Simulation summary

According to HISS, a NH-decorated O vacancy near the interface of orthorhombic Hf₀.₅Zr₀.₅O₂(100) on an amorphous SiO₂ layer (0.3 Å into the orthorhombic Hf0.5Zr0.5O2 from interface 1) (remark: one site in one model; a metastable level in HSE06; a nearby site is lower; a lower state of another sort isn't counted; includes a wider rearrangement of the stack; its depth differs with its charge; the same calculation in HSE06 missed its lab check) has a CTL (+2/+1) relative to the o-Hf₀.₅Zr₀.₅O₂ VBM of 2.74 eV.

At the HISS level, (V_O + N) near the interface of amorphous Al₂O₃ with overlying orthorhombic Hf₀.₅Zr₀.₅O₂(100) (0.0 Å into the amorphous Al2O3 from interface 1) (remark: one site in one model; includes a wider rearrangement of the stack; its depth differs with its charge; the same calculation in HSE06 missed its lab check) shows a CTL (+5/+4) relative to the o-Hf₀.₅Zr₀.₅O₂ VBM of 1.47 eV.